1. NbPdTe5 (Pmma), neutral Nb vacancy, Nb-rich: r2SCAN+rVV10 defect formation energy 4.2 eV
2. KBa2BiI2 (R-3m, rhombohedral), neutral point defect V_I, I-rich: r2SCAN+rVV10 defect formation energy 3.9 eV
3. Ba3Ni6V2O8(AsO4)4 (P1, triclinic), neutral point defect v_Ni, Ni-rich: r2SCAN+U defect formation energy 5.2 eV
4. RaBiO2(BO3) (P-62c), neutral B vacancy, B-rich: r2SCAN defect formation energy 9.1 eV
5. Mg3AsN (I4/mcm, tetragonal), neutral point defect V_N, N-rich: r2SCAN defect formation energy 4.3 eV
6. tetragonal LaVO4, neutral point defect v_O, O-rich: r2SCAN+U defect formation energy 5.6 eV
7. TbY2Au2As4 (C2/m, monoclinic), neutral point defect V_Tb, Tb-rich: r2SCAN defect formation energy 6.2 eV
8. Ca3AuN (Pm-3m), neutral N vacancy, N-rich: r2SCAN defect formation energy 2.4 eV